Formula; Symmetry; Case; Method; Result
CuInRbKCl6; R-3m, #166; 2/2 SL; DFT-r2SCAN; "density 3.362 g/cm³; mean distance to the nearest neighbour 2.704 Å; lattice constant a 7.116 Å; lattice constant c 34.84 Å; mean distance from Rb to its 12 nearest neighbours 3.568 Å; mean distance from K to its 12 nearest neighbours 3.547 Å"
V3Cr3Sn2; R32; 1 + 1 superlattice; DFT-r2SCAN; "density 8.022 g/cm³; mean distance to the nearest neighbour 2.485 Å; lattice constant a 6.837 Å; lattice constant c 8.378 Å; mean distance from V to its 14 nearest neighbours 2.809 Å; mean distance from Cr to its 14 nearest neighbours 2.812 Å"